Computed values

Within r2SCAN, a near-interface H-decorated N_C defect in the polar-face SiO$_2$/4H-SiC stack (3.9 Å into the 4H-SiC from its (0001) silicon-face interface with SiO$_2$ (interface 1)) (remark: one site in one model; a metastable level in HSE06; the passivant doesn't stay bonded at the defect; the same calculation in HSE06 missed its lab check) is found to have a transition level above valence band of 4H-SiC (+1/0) of 0.28 eV.